First-principles data

| Crystal | Symmetry | Functional | Result |
|---|---|---|---|
| triclinic MoV2O5 | P-1 | r²SCAN+U | net moment 0.4 μB/atom |
| tetragonal TcTiO4 | P-421m | HSE | mean altermagnetic splitting in HSE06 0.074 eV |